Computed values

optB88-vdW//rev-vdW-DF2 gives the reaction Ni(C2H4)Cl* → NiCl* + C2H4* on Ni(111) (remark: this method puts whole depositions too far uphill) a ΔE of reaction with adsorbates at infinite separation of 0.38 eV.